{"formula": "La5O12Pd2", "sg": "C2/m, no. 12", "xc": "r2SCAN meta-GGA", "Bader partial charge averaged over La sites [e]": 2.15, "Bader partial charge averaged over Pd sites [e]": 1.54, "Bader partial charge averaged over O sites [e]": -1.15}
{"formula": "Br3La6Os2Pt", "sg": "C2/m, no. 12", "xc": "r²SCAN+rVV10", "Bader partial charge averaged over La sites [e]": 1.39, "Bader partial charge averaged over Os sites [e]": -2.00, "Bader partial charge averaged over Pt sites [e]": -1.79, "Bader partial charge averaged over Br sites [e]": -0.85}
{"formula": "Au3CaPt", "sg": "Cmcm, no. 63", "xc": "r2SCAN meta-GGA", "Bader partial charge averaged over Ca sites [e]": 1.49, "Bader partial charge averaged over Pt sites [e]": -0.44, "Bader partial charge averaged over Au sites [e]": -0.35}
{"formula": "C10H4I2O3", "sg": "P-1", "xc": "r²SCAN+rVV10", "Bader partial charge averaged over C sites [e]": 0.26, "Bader partial charge averaged over H sites [e]": 0.12, "Bader partial charge averaged over O sites [e]": -1.19, "Bader partial charge averaged over I sites [e]": 0.23}
{"formula": "Au3FePd4", "sg": "P4/mmm, no. 123", "xc": "r2SCAN meta-GGA", "Bader partial charge averaged over Fe sites [e]": 0.91, "Bader partial charge averaged over Pd sites [e]": -0.08, "Bader partial charge averaged over Au sites [e]": -0.19}
{"formula": "AgSn3Y5", "sg": "P6_3/mcm, no. 193", "xc": "r2SCAN meta-GGA", "Bader partial charge averaged over Y sites [e]": 1.50, "Bader partial charge averaged over Ag sites [e]": -1.07, "Bader partial charge averaged over Sn sites [e]": -2.14}
{"formula": "PdTlYb", "sg": "P-62m, no. 189", "xc": "r2SCAN meta-GGA", "Bader partial charge averaged over Yb sites [e]": 1.40, "Bader partial charge averaged over Pd sites [e]": -1.02, "Bader partial charge averaged over Tl sites [e]": -0.38}
{"formula": "Ba3NiGe2O8", "sg": "P-3m1", "xc": "r²SCAN+U", "Bader partial charge averaged over Ba sites [e]": 1.60, "Bader partial charge averaged over Ni sites [e]": 1.40, "Bader partial charge averaged over Ge sites [e]": 2.38, "Bader partial charge averaged over O sites [e]": -1.37}
{"formula": "Fe2RhCu", "sg": "Cmmm", "xc": "r2SCAN meta-GGA", "Bader partial charge averaged over Fe sites [e]": 0.46, "Bader partial charge averaged over Rh sites [e]": -0.75, "Bader partial charge averaged over Cu sites [e]": -0.18}
{"formula": "B2Cs2HfO6", "sg": "R-3m, no. 166", "xc": "r²SCAN+rVV10", "Bader partial charge averaged over Cs sites [e]": 0.85, "Bader partial charge averaged over Hf sites [e]": 2.79, "Bader partial charge averaged over B sites [e]": 2.41, "Bader partial charge averaged over O sites [e]": -1.55}
{"formula": "Mn2RuV", "sg": "F-43m, no. 216", "xc": "r2SCAN meta-GGA", "Bader partial charge averaged over V sites [e]": 0.90, "Bader partial charge averaged over Mn sites [e]": 0.22, "Bader partial charge averaged over Ru sites [e]": -1.35}
{"formula": "Cr3Mo", "sg": "Fm-3m, no. 225", "xc": "r2SCAN meta-GGA", "Bader partial charge averaged over Mo sites [e]": -0.46, "Bader partial charge averaged over Cr sites [e]": 0.15}